Simulation summary

Within r2SCAN+rVV10, a surface Ru atom (bonded to 9 Ru, and to Ti of the adsorbate; level with the adsorbate-free surface's top heavy atom; one of 2 alike) beside the adsorbed product of the step Ti(NMe2)3* → Ti(NMe2)2* + NMe2* (earlier: Ti(NMe2)4 dissociates at its bond to NMe2) on clean Ru(0001) (adsorbate coverage of 0.99 per nm²) (remark: the product may have lower forms) is found to have a length of the shortest ruthenium–ruthenium bond of 2.59 Å, a maximum bond distance r<sub>max</sub>(Ru–Ru) of 2.85 Å and a Ru(surface)-Ti(adsorbate) bond distance of 2.51 Å.